Simulation summary

Cu8Mg16In7MoSe32 [P1, #1]
functional: r2SCAN+rVV10
magnetization M: 0.00 μB/atom

BaZr(AsO4)2 [C2/m, #12]
functional: DFT-HSE06
magnetization M: 0.00 μB/atom

CaCd23Be6Se30 [P1, #1]
functional: HSEsol
magnetization M: 0.00 μB/atom

Ba8Au5 [C2/m, #12]
functional: DFT-r2SCAN
magnetization M: 0.00 μB/atom

Ca3FeAlHf2SiO12 [I-42d, #122]
functional: r2SCAN+U
magnetization M: 0.00 μB/atom

SrCa2O3 [Immm]
functional: DFT-r2SCAN
magnetization M: 0.00 μB/atom

Ti2Ni3Ge [P6_3/mmc, #194]
functional: DFT-r2SCAN
magnetization M: 0.30 μB/atom

MgZr2O5 [Cmcm, #63]
functional: DFT-r2SCAN
magnetization M: 0.00 μB/atom

Sr3Ga4O9 [P-1, #2]
functional: DFT-HSE06
magnetization M: 0.00 μB/atom

Ti7Sn16GeO32 [I222]
functional: r2SCANh
magnetization M: 0.00 μB/atom

NaGaTe2 [I4/mcm, #140]
functional: DFT-HSE06
magnetization M: 0.00 μB/atom

WGe63 [P-43m, #215]
functional: DFT-r2SCAN
magnetization M: 0.00 μB/atom

BaPt2SnBi [P2_1/m, #11]
functional: DFT-r2SCAN
magnetization M: 0.00 μB/atom

K3Tl(TeO3)2 [P3, #143]
functional: r2SCAN+rVV10
magnetization M: 0.00 μB/atom

Y7CdZr8N16 [P-1]
functional: DFT-r2SCAN
magnetization M: 0.00 μB/atom

CeNiRu2B2 [Cmmm, #65]
functional: DFT-r2SCAN
remark: the magnetic order is undecided
magnetization M: 0.07 μB/atom